{"compound": "Li7TaO6", "space_group": "R3", "system": "-0.75% biaxial strain in the (11-20) plane", "method": "DFT-PBEsol", "static dielectric constant": 12.6}
{"compound": "LiNbO3-type ZnTiO3", "space_group": "R3c", "system": "-1.6% uniaxial strain along [1-100]", "method": "DFT (r2SCAN)", "static dielectric constant": 32.2, "measured": "unstrained ZnTiO3 (ilmenite, R-3): static permittivity = 19 (ceramic, microwave, 10 GHz)"}
{"compound": "HfZrO4", "space_group": "Pmn2_1", "system": "+3% uniaxial strain along [100], other dimensions held", "method": "DFT-PBEsol", "static dielectric constant": 30.4, "measured": "Hf0.5Zr0.5O2 (alloy, Pca21): static permittivity = 33.66 (at 100 kHz, 12 nm ALD ferroelectric film between TiN electrodes, annealed at 500 °C, from butterfly-shaped voltage sweep, capacitance-voltage)"}
{"compound": "KN3", "space_group": "R-3m", "method": "r2SCAN+D3(BJ)-ATM", "static dielectric constant": 4.1, "measured": "KN3 (I4/mcm): static permittivity = 6.9"}
{"compound": "Ag4TeS7", "space_group": "P1", "system": "+2.4% biaxial strain in the (001) plane", "method": "DFT-PBEsol", "remark": "doubtful", "static dielectric constant": 14.9}
{"compound": "SrMgO2", "space_group": "P4/nmm", "system": "on the lattice of BaMgO2", "method": "DFT-PBEsol", "remark": "doubtful: two programs disagree under PBEsol", "static dielectric constant": 70.2}
{"compound": "LuNaSSe", "space_group": "R-3m", "method": "DFT (r2SCAN)", "static dielectric constant": 12.9}
{"compound": "BaAu2O4", "space_group": "I4_1/a", "system": "-1.2% uniaxial strain along [001]", "method": "r2SCAN+D3(BJ)-ATM", "static dielectric constant": 9.9}
{"compound": "Al2SeSTe", "space_group": "Cc", "method": "DFT-PBEsol", "static dielectric constant": 8.6}
{"compound": "Ga2Al3As5", "space_group": "Cm", "system": "at 4 GPa", "method": "DFT-PBEsol", "static dielectric constant": 12.3}
{"compound": "Li2AgAl3Te6", "space_group": "P31m", "method": "DFT-PBEsol", "remark": "doubtful", "static dielectric constant": 19.7}
{"compound": "15R-ZnS", "system": "-3% uniaxial strain along [1-100]", "method": "DFT (r2SCAN)", "static dielectric constant": 8.3, "measured": "unstrained ZnS (phase not stated): static permittivity = 8.32 (298 K, component 11, clamped, at 10 kHz)"}
{"compound": "Na3TeF", "space_group": "Pm-3m", "system": "+2.4% uniaxial strain along [111]", "method": "DFT-PBEsol", "static dielectric constant": 11.1}
{"compound": "wurtzite GaN", "space_group": "P6_3mc", "system": "-2% biaxial strain in the (10-10) plane", "method": "DFT-PBEsol", "static dielectric constant": 10.0, "measured": "unstrained GaN (wurtzite, P63mc): static permittivity = 9"}
{"compound": "AuAsO2", "space_group": "P2_1/m", "system": "+0.8% biaxial strain in the (001) plane", "method": "DFT (r2SCAN)", "remark": "doubtful: this method may have relaxed the cell to another structure than the given one", "static dielectric constant": 13.6}
{"compound": "GaAl2As3", "space_group": "C222", "method": "DFT-PBEsol", "remark": "doubtful", "static dielectric constant": 12.8}
{"compound": "AlInSSe2", "space_group": "Cc", "method": "DFT (r2SCAN)", "static dielectric constant": 9.5}
{"compound": "ScAgS2", "space_group": "P-42_1m", "method": "DFT-PBEsol", "remark": "doubtful", "static dielectric constant": 27.6}
{"compound": "KSnSe2S", "space_group": "P-1", "method": "DFT (r2SCAN)", "static dielectric constant": 11.2}
{"compound": "CdZnAl2In2O8", "space_group": "Cm", "method": "DFT-PBEsol", "remark": "doubtful", "static dielectric constant": 12.9}
{"compound": "Cs2KRbCa4Sb4", "space_group": "I4mm", "system": "-1.5% uniaxial strain along [100], other dimensions held", "method": "DFT-PBEsol", "static dielectric constant": 11.9}
{"compound": "Mg2SiO4", "space_group": "Fd-3m", "method": "DFT-PBEsol", "static dielectric constant": 7.8, "measured": "Mg2SiO4 (forsterite, Pnma): static permittivity = 6.2 (298 K)"}
{"compound": "MgCdPtO4", "space_group": "Imma", "method": "DFT-PBEsol", "remark": "doubtful", "static dielectric constant": 10.0}
{"compound": "GaB4AsP3Sb", "space_group": "P1", "method": "DFT-PBEsol", "static dielectric constant": 11.8}